Calculated properties

β-Sn3N4 (P63/m); DFT (r2SCAN); formation enthalpy: 0.21 eV atom⁻¹
Ta2LiNaO6 (R3); vdW-DF (remark: doubtful: it includes the strain energy of another functional's geometry); formation enthalpy: -2.90 eV atom⁻¹
HgVSc (I4mm); PET-OMat-S (machine-learned potential) (remark: not the ground state); formation enthalpy: 0.11 eV atom⁻¹
IrPdGe (P4/nmm); SevenNet-l3i5 (machine-learned potential); formation enthalpy: -0.27 eV atom⁻¹
TlPd2Li (I4/mmm); DFT-PBE; formation enthalpy: -0.40 eV atom⁻¹
Ga2AlN3 (Cm); PBE+D3(BJ) (remark: doubtful: it includes the strain energy of another functional's geometry); formation enthalpy: -0.86 eV atom⁻¹
CuScAsCl (R3m); PET-OMat-S (machine-learned potential) (remark: doubtful: it includes the strain energy of another functional's geometry); formation enthalpy: -0.76 eV atom⁻¹
GeSiO4 (P-6m2); SevenNet-0+D3(BJ) (machine-learned potential); formation enthalpy: -2.18 eV atom⁻¹
MoTaW2P4 (P-6m2); MACE-MPA-0 (machine-learned potential); formation enthalpy: -0.58 eV atom⁻¹
NiCdS2 (Fd-3m); DFT (r2SCAN); formation enthalpy: -0.40 eV atom⁻¹
In4P2BiSb (Cm); PET-MAD-S 1.6 (machine-learned potential); formation enthalpy: -0.19 eV atom⁻¹
AgK5Te3 (P-62m); DFT-PBEsol; formation enthalpy: -0.76 eV atom⁻¹